Computed values

Calculations on the Hf_Si–Mg_Si center in beta-silicon nitride (charge 0, C1 symmetry, local vibrational mode: the 4th highest of 4, mostly of atoms other than the defect's Mg, in a phonon gap) with r2SCAN (remark: its lab check passed, but had no case like this; may lie within the host's longitudinal optical band) yield a harmonic wavenumber of 756 cm-1.
With PBEsol, we obtain for the band of the bend of OH bonded to Hf and Si (mixed with the bend of OH bonded to Si; motion of the slab's own bonds; 2 modes per cell) at the reacting site before the step Hf-O-H* + SiH3(NiPr2) → Hf-O-SiH3* + HNiPr2 (earlier: HfCl4 binds at O-H and loses Cl as HCl, then H2O replaces the grafted group's Cl with OH, releasing HCl (three times)) on α-cristobalite SiO2(101) surface with 4.9 single silanol groups per nm² (in-plane cell area of 1.6 nm²) (remark: such values missed their lab check in r2SCAN+rVV10) a harmonic wavenumber (intensity-weighted mean) of 973 cm-1.
With PBEsol at r2SCAN's lattice, we obtain for C on Al's site next to interstitial O in alpha-Al2O3 (R-3c) (charge +1, C1 symmetry, local vibrational mode: the 3rd highest of 4) (remark: its lab check passed, but had no case like this) a harmonic wavenumber of 1027 cm-1.
Calculations on the band of the scissor of SbH2 bonded to Ge (one mode per cell) at the reacting site after the step SbH3(g) → SbH2* + H* (at the two atoms of one dimer (bare Ge and bare Ge)) on Si(001)-2×1 with all other surface sites capped by H (in-plane cell area of 2.4 nm²) with r2SCAN+rVV10 (remark: the product may have lower forms) yield a harmonic wavenumber of 816 cm-1 and a harmonic wavenumber with D in place of H of 579 cm-1.